DFT-PBE gives fcc Pd an incompressibility of 168 GPa. In the lab, it shows a bulk modulus of 195 GPa (fcc, 0 K). DFT-PBEsol predicts that ordered Ge0.25Si0.75 (Fmm2) has an incompressibility of 77 GPa.